DFT results

Q: What does DFT (PBEsol) give for Mg$_5$SSe$_4$ [Immm, no. 71]?
A: The polycrystalline transverse sound velocity is 3.406 km/s and the Debye temperature from elastic wave velocities is 415.7 K.

Task: estimate the vdW-DF result for a neutral aluminum-on-indium antisite ($\mathrm{Al_{In}}$) in Zr$_2$InAl [P4/mmm, no. 123] (vs. pure elements, 32 atoms/cell) (remark: doubtful: it includes the strain energy of another functional's geometry).
Answer: formation energy -0.42 eV

Task: estimate the HSE06+D3(BJ) result for the neutral bismuth self-interstitial ($\mathrm{Bi_{i}}$) in YBiO$_2$I$_2$ [P4mm, no. 99] (supercell of 24 atoms) (remark: doubtful).
Answer: theoretical maximum gap around the Fermi energy 0.891 eV

Q: What does DFT (r2SCAN) give for a neutral Si vacancy (6-fold site) in Co6ZrSi4 [P-6m2] (33-atom cell) (remark: doubtful)?
A: The DOS near E$_F$ (about ±0.4 eV) is 0.538 states/eV per atom, the spin polarisation near the Fermi level is -10.39 %, the M$_{tot}$ per cell is 5.159 μB and the highest spin moment of any atom is 1.458 μB.

Q: What does EAM (force field) give for Fe$_6$Co$_2$Pt [Immm, no. 71] (remark: doubtful: the cell and its end members may not have kept one structure)?
A: The Co$_8$Pt–Fe$_8$Pt mixing energy (I4/mmm endmembers as reference) is -7.230 meV per atom.

Q: What does DFT (r2SCAN) give for a Co$_2$PdNi$_2$(10$\bar{1}$1) slab [R$\bar{3}$m, no. 166] (6.6 Å thick film)?
A: The avg. NN distance r$_{NN}$ is 2.413 angstrom, the film thickness (nucleus to nucleus) is 5.677 angstrom and the shortest interatomic distance d$_{min}$ is 2.362 angstrom.

Q: What does DFT (r2SCAN) give for the (001) surface of In3Ga2Te5 [I4/mmm] (15.0 Å film)?
A: The DOS near E$_F$ (about ±0.2 eV) is 0.423 states/eV per atom.

Q: What does DFT (r2SCAN) give for a gold dopant on a zinc site ($\mathrm{Au_{Zn}}$) in Ca$_2$Ag$_5$Zn$_2$ [P4/mmm, no. 123] (1 in every 8 substituted)?
A: The substitutional energy is -0.55 eV.

Q: What does hybrid DFT (HSE06) give for the (100) surface of ScPd7Ga2 [I4/mmm] (8.0 Å film)?
A: The electron work function is 4.35 eV.

Q: What does PET-OMat-S (machine-learned potential) give for a Sc$_4$Ni$_5$Zn(110) slab [P4/mmm, no. 123] (4.4 Å thick film)?
A: The surface energy γ is 1.14 J/m^2.

Q: What does DFT (r2SCAN) give for a neutral interstitial nitrogen atom ($\mathrm{N_{i}}$) in TiIr$_2$In [P4/mmm, no. 123] (supercell of 32 atoms)?
A: The displacement d$_{max}$ of the most displaced host atom is 0.430 angstrom.

Q: What does hybrid DFT (HSE06) give for a neutral gallium-on-nickel antisite ($\mathrm{Ga_{Ni}}$) (site 1 of 3) in Y$_2$Ni$_4$Ga$_3$Si [P$\bar{4}$m2, no. 115] (supercell of 30 atoms)?
A: The DOS near E$_F$ (about ±0.4 eV) is 0.417 states/eV per atom.

Q: What does DFT (r2SCAN) give for Ta3AsP2 [P-6m2]?
A: The V/N is 16.3 Å³/atom.

Q: What does DFT (r2SCAN) give for a neutral Cr-on-Si antisite in CrSi2 [Fddd] (36-atom cell) (remark: doubtful)?
A: The M$_{tot}$ per cell is 2 μB and the highest spin moment of any atom is 2.582 μB.

Q: What does RS-DDH give for a neutral tungsten vacancy ($\mathrm{V_{W}}$) (next to 6 Se) in W$_3$Se$_2$Te$_4$ [P$\bar{6}$m2, no. 187] (supercell of 36 atoms) (remark: doubtful: the moment doesn't fit the electron count, so bands are partly filled on this k-mesh)?
A: The M$_{tot}$ per cell is 1.5 μB and the highest spin moment of any atom is 0.166 μB.

Q: What does DFT (LDA) give for Cd$_4$Se$_3$Te [Cm, no. 8]?
A: The V/N is 29.0 Å³/atom.

Q: What does hybrid DFT (HSE06) give for a MnAl(101) slab [P4/mmm, no. 123] (12.8 Å thick film)?
A: The DOS near E$_F$ (about ±0.2 eV) is 0.382 states/eV per atom, the spin polarisation near the Fermi level is -31.98 % and the highest spin moment of any atom is 3.900 μB.

Q: What does PET-OMAD-S (machine-learned potential) give for a MgPbSnSe$_3$(11$\bar{2}$0) slab [P3m1, no. 156] (6.2 Å thick film)?
A: The surface energy γ is 0.56 J/m^2.

Q: What does LDA+U give for RbCrI3 [P-1]?
A: The highest spin moment of any atom is 3.868 μB.

Task: estimate the HSE06+D3(BJ) result for Cd substituting for In in InGaSe2 [Pmma] (1 in 8).
Answer: theoretical maximum gap around the Fermi energy 0.951 eV and theoretical highest occupied to lowest unoccupied eigenvalue gap 0.000 eV

Task: estimate the MS-B86bl result for a rhenium dopant on a tantalum site ($\mathrm{Re_{Ta}}$) in wolframite InTaO$_4$ (1 in every 4 substituted).
Answer: theoretical maximum gap around the Fermi energy 2.155 eV and theoretical highest occupied to lowest unoccupied eigenvalue gap 0.493 eV

Task: estimate the r²SCAN+D3(BJ)-ATM result for CuC$_4$N$_2$H$_4$Cl$_2$ [C2/m, no. 12] (remark: doubtful).
Answer: reciprocal of the direction-averaged inverse hole effective mass 1.896 m_e

Q: What does DFT (r2SCAN) give for a neutral nitrogen vacancy ($\mathrm{V_{N}}$) (site 1 of 5) in InGa$_5$N$_5$As [Cm, no. 8] (vs. pure elements, 36 atoms/cell)?
A: The formation energy is 1.93 eV.

Task: estimate the r²SCAN+SOC result for the (10-10) surface of AuZn5 [P-62m] (12.4 Å film).
Answer: DOS near E$_F$ (about ±0.2 eV) 0.216 states/eV per atom

Q: What does PET-OMAD-S+D3(BJ) (machine-learned potential) give for Cu$_2$HgGeTe$_2$S$_2$ [Pmn2$_1$, no. 31]?
A: The VRH shear modulus G is 20.22 GPa, the Hill-averaged Young's modulus is 55.09 GPa, the highest Gamma-point phonon wavenumber of the calculated cell is 344.4 cm⁻¹, the Cu$_2$HgGeS$_4$–Cu$_2$HgGeTe$_4$ mixing energy (Pmn21 endmembers as reference) is 25.11 meV per atom, the Hill-averaged Poisson ratio is 0.362 and the longitudinal wave speed c$_L$ in a polycrystal is 3.778 km/s.

Q: What does DFT (PBEsol) give for Sr$_2$ScO$_3$Cl [P4/nmm, no. 129]?
A: The K$_0$ is 81 GPa.

Q: What does hybrid DFT (HSE06) give for MoP [I4$_1$md, no. 109]?
A: The DOS near E$_F$ (about ±0.2 eV) is 0.451 states/eV per atom and the average electron speed at the Fermi level is 5.061 10⁵ m/s.

Task: estimate the hybrid DFT (HSE06) result for a Ti$_2$Ir$_3$Sn$_2$(11$\bar{2}$0) slab [R3m, no. 160] (8.8 Å thick film).
Answer: theoretical VBM–CBM gap 0.00 eV

Task: estimate the DFT (LDA) result for a NbTi$_2$C$_3$(11$\bar{2}$0) slab [P$\bar{3}$m1, no. 164] (9.2 Å thick film).
Answer: electron work function 3.86 eV

Task: estimate the hybrid DFT (HSE06) result for Ca$_2$Co$_3$O$_8$ [C2/m, no. 12].
Answer: highest spin moment of any atom 0.936 μB

Task: estimate the DFT (r2SCAN) result for a Mg$_2$Zn$_3$S$_4$Te(11$\bar{2}$0) slab [R3m, no. 160] (3.9 Å thick film).
Answer: E$_{vac}$ − E$_{VBM}$ 6.20 eV

Task: estimate the rVV10 result for a 2D form of Ti$_2$Pt$_3$S$_5$Se$_5$ [Cm, no. 8] (layer number N = 1) (remark: doubtful).
Answer: E$_{vac}$ − E$_{VBM}$ 5.92 eV